DFT results

PBE0-D4//rev-vdW-DF2 run on solid K4(OSiMe3)4, molecular crystal, space group F-43c, 2 formula units per primitive cell (remark: the same calculation in rev-vdW-DF2 missed its lab check on differences between like compounds; melting and decomposition are ignored; this method overstates metal-organics' vapor pressures, on average over tenfold) finished: decimal logarithm of the saturated vapour pressure in Pa at 25 °C = -9.4, decimal logarithm of the saturated vapour pressure in Pa at 175 °C = 1.0, decimal logarithm of the saturated vapour pressure in Pa at 225 °C = 3.0, decimal logarithm of the saturated vapour pressure in Pa at 275 °C = 4.7, subl. temp. (VP = 1 mmHg) = 475 K
HSE06 on r2SCAN geometries run on amorphous In-Ga-Zn oxide (In:Ga:Zn = 2:1:2), O atom (bonded to 2 In and 1 Zn; 3.22 Å from the defect) at an O vacancy (charge +2; the missing O was bonded to 1 In, 1 Ga and 2 Zn; nearest metals Ga at 2.1 Å, Zn at 2.4 Å, In at 2.6 Å, Zn at 2.8 Å and In at 3.1 Å) (remark: such values missed their lab check; a learned potential made the glass; includes a lasting rearrangement of the glass) finished: ¹⁷O C_Q = 4.15 MHz
r2SCAN-D4/SMD//B3LYP-D4 run on Ga-Sb bond oxidation in an aqueous medium with H2O2 as the oxidizing agent (GaSb represented by a Ga(OH)2(H2O)-SbH2 cluster), 3 further explicit waters, etchant at 1 mol/L, multistep oxidation (remark: this method missed its lab check; includes the metal's uptake of water; the metal may hold too few waters) finished: Gibbs energy of the first transition state relative to the separated reactants (Ga-O forms, Ga-O breaks and 3 H transfers, 25 °C) = 21.6 kJ/mol
DFT-HSE06 run on α-GaN, substitutional As on the N site paired with substitutional Mn on the Ga site (AsN–MnGa), charge 0, spin 2, about C3v symmetry, nucleus: Mn with 3 N at 1.99 to 2.00 Å and 1 As at 2.31 Å, part of the defect and with the most spin finished: net spin within the atom's Voronoi cell = 3.965 electrons, local s-channel spin population (PAW-sphere projection) = 0.029 electrons, spin-up minus spin-down p occupation in the atom's PAW sphere = 0.056 electrons, Nd↑ − Nd↓ in the atom's PAW sphere = 3.780 electrons